Simulation summary

PBE gives Co<sub>2</sub>CeSi<sub>2</sub> in #139 a total magnetic moment per atom of 0.0 μ_B/atom.
r2SCAN+rVV10 gives ZnHfO2F2 in P2/c a total magnetic moment per atom of 0.0 μ_B/atom.
r2SCAN predicts that Ti<sub>3</sub>Mn<sub>3</sub>ZnMgO<sub>12</sub> in #146 (remark: the magnetic order is undecided) has a total magnetic moment per atom of 0.1 μ_B/atom.
r2SCAN+rVV10 gives Y<sub>2</sub>Ca<sub>2</sub>S<sub>5</sub> in #36 a total magnetic moment per atom of 0.0 μ_B/atom.
r2SCAN+U+rVV10 predicts that LiGe2VO6 in C2/c has a total magnetic moment per atom of 0.0 μ_B/atom.
r2SCAN gives TiNi2Be3 in Pmn21 a total magnetic moment per atom of 0.0 μ_B/atom.
r2SCAN predicts that Lu<sub>2</sub>BC<sub>2</sub> in #139 has a total magnetic moment per atom of 0.0 μ_B/atom.
r2SCAN+rVV10 predicts that PdBaTe<sub>2</sub> in #63 has a total magnetic moment per atom of 0.0 μ_B/atom.